According to HSEsol, the (010) surface of NbRhNi (Amm2) (3.6 Å thick film) has a WF of 4.17 eV.
At the N12 level, As at the S position (As_S) (site 1 of 4) in In₃GaS₄ (P2/m) (site fraction 1/16) (remark: doubtful: it includes the strain energy of another functional's geometry) shows a ΔE_sub of 1.92 eV.
At the r2SCAN+rVV10 level, Mn substituting for Co in TaCoNiSi3 (R3m) (1 in 4) shows a density of states within about 0.4 eV of the Fermi energy of 0.260 states/eV per atom.
According to r²SCAN, P at the Mg position (P_Mg) in zinc-blende magnesium telluride (site fraction 1/16) has a total magnetization of the cell of 1 Bohr magnetons and a largest local magnetic moment (spin contribution) of 0.485 Bohr magnetons.
At the AM05 level, Mn2Ni4Zn3 (C2/m) (remark: doubtful: it includes the strain energy of another functional's geometry) shows an E_form of -0.12 eV atom⁻¹.
According to DFT-LDA, the (100) surface of Rh₂CoSn (I4/mmm) (8.0 Å thick film) has a net spin moment of 0.55 Bohr magnetons per atom.
According to GGA-PBEsol, Al at the Pt position (Al_Pt) (next to 8 Cu and 4 Pt) in Pt₅PdCu₆ (P2/m) (site fraction 1/10) has a lattice parameter a of 4.482 Å, a length of lattice vector b of 5.437 Å, a lattice parameter c of 6.500 Å, an average distance from the dopant site to its 12 nearest neighbors of 2.633 Å and a ΔV_atom/V_atom of -0.417 %.
According to r2SCAN-L, LaCuPdSb₂ (Cmme) has a density of states within about 0.4 eV of the Fermi energy of 0.418 states/eV per atom.